Calculated properties

## OH/NH-covered β-Si₃N₄(0001), with 6.0 OH nm⁻² and 6.0 NH nm⁻², Mo(C6H6)2 adsorbed, 1.50 nm² periodic slab model
transition-state theory on rev-vdW-DF2//r2SCAN+rVV10 results
remark: not checked against measurements; a structure isn't fully relaxed; the slab has a lower form
Arrhenius E_a for molecular desorption at 250 °C: 0.46 eV
log10 k_des (k_des in s⁻¹) for desorption of the intact molecule at 150 °C: 11.1
log10 k_des (k_des in s⁻¹) for desorption of the intact molecule at 250 °C: 12.1
log10 k_des (k_des in s⁻¹) for desorption of the intact molecule at 350 °C: 12.8

## W(110) (clean surface), MoCl5 adsorbed on a full inhibitor layer of 1-hexene (bound by BuCHCH2 → C6H11* + ½ H2; 3.4 per nm²), less one molecule per cell,, 1.48 nm² periodic slab model
transition-state theory on r2SCAN+rVV10 results
remark: not checked against measurements; with estimated vibrations
Arrhenius E_a for molecular desorption at 400 °C: 2.64 eV
log10 of the pre-exponential factor for molecular desorption in s⁻¹ at 400 °C: 18.7
log10 k_des (k_des in s⁻¹) for desorption of the intact molecule at 250 °C: -6.8
log10 k_des (k_des in s⁻¹) for desorption of the intact molecule at 400 °C: -1.1
log10 k_des (k_des in s⁻¹) for desorption of the intact molecule at 550 °C: 2.5

## amorphous SiO₂ with 4.1 OH/nm², bis(cyclopentadienyl)ruthenium adsorbed on a full inhibitor layer of trimethoxy(propyl)silane (bound by Si(nPr)(OMe)3 + H* → SiC5H13O2* + CH4O; 2.8 per nm²), 1.45 nm² periodic slab model
transition-state theory on r2SCAN+rVV10 results
remark: not checked against measurements; one patch of a glass that a learned potential made; the slab has a lower form; with estimated vibrations
Arrhenius E_a for molecular desorption at 250 °C: 0.40 eV
log10 of the pre-exponential factor for molecular desorption in s⁻¹ at 250 °C: 16.3
log10 k_des (k_des in s⁻¹) for desorption of the intact molecule at 150 °C: 11.5
log10 k_des (k_des in s⁻¹) for desorption of the intact molecule at 250 °C: 12.5
log10 k_des (k_des in s⁻¹) for desorption of the intact molecule at 350 °C: 13.1

## bare Ru(0001), pentakis(dimethylamido)tantalum adsorbed, 1.01 nm² cell
transition-state theory on optB88-vdW//r2SCAN+rVV10 results
remark: not checked against measurements
Arrhenius E_a for molecular desorption at 250 °C: 1.63 eV
log10 k_des (k_des in s⁻¹) for desorption of the intact molecule at 150 °C: 3.8
log10 k_des (k_des in s⁻¹) for desorption of the intact molecule at 250 °C: 7.5
log10 k_des (k_des in s⁻¹) for desorption of the intact molecule at 350 °C: 10.0
log10 k_des (k_des in s⁻¹) for desorption of the intact molecule at 450 °C: 11.8

## bare TiN(100) slab, MoO2Cl2 adsorbed on a full inhibitor layer of bis(dimethylamino)dimethylsilane (bound by SiMe2(NMe2)2 → SiC4H12N* + C2H6N*; 1.1 per nm²), less one molecule per cell,, 1.78 nm² periodic slab model
transition-state theory on r2SCAN+rVV10 results
remark: not checked against measurements; its electronic state is in doubt; with estimated vibrations
Arrhenius E_a for molecular desorption at 400 °C: 5.09 eV
log10 of the pre-exponential factor for molecular desorption in s⁻¹ at 400 °C: 19.1
log10 k_des (k_des in s⁻¹) for desorption of the intact molecule at 250 °C: -30.0
log10 k_des (k_des in s⁻¹) for desorption of the intact molecule at 400 °C: -19.0
log10 k_des (k_des in s⁻¹) for desorption of the intact molecule at 550 °C: -12.1

## amorphous HfO₂ with 6.7 OH/nm², (cyclopentadienyl)tris(dimethylamido)hafnium adsorbed on a full inhibitor layer of methanethiol (bound by MeSH + OH* → CH3S* + H2O; 3.3 per nm²), 1.19 nm² periodic slab model
transition-state theory on optB88-vdW//r2SCAN+rVV10 results
remark: not checked against measurements; one patch of a glass that a learned potential made; with estimated vibrations
Arrhenius E_a for molecular desorption at 250 °C: 1.15 eV
log10 k_des (k_des in s⁻¹) for desorption of the intact molecule at 150 °C: 5.4
log10 k_des (k_des in s⁻¹) for desorption of the intact molecule at 250 °C: 8.1
log10 k_des (k_des in s⁻¹) for desorption of the intact molecule at 350 °C: 9.8

## amorphous Al₂O₃ with 7.2 OH/nm², Mo(CO)6 adsorbed on a full inhibitor layer of butanoic acid (bound by nPrCOOH + OH* → C4H7O2* + H2O; 4.5 per nm²), less one molecule per cell,, 1.11 nm² periodic slab model
transition-state theory on r2SCAN+rVV10 results
remark: not checked against measurements; one patch of a glass that a learned potential made; the reference layer relaxed to a lower form; the slab has a lower form; with estimated vibrations
Arrhenius E_a for molecular desorption at 250 °C: 0.78 eV
log10 of the pre-exponential factor for molecular desorption in s⁻¹ at 250 °C: 16.4
log10 k_des (k_des in s⁻¹) for desorption of the intact molecule at 150 °C: 7.1
log10 k_des (k_des in s⁻¹) for desorption of the intact molecule at 250 °C: 8.9
log10 k_des (k_des in s⁻¹) for desorption of the intact molecule at 350 °C: 10.1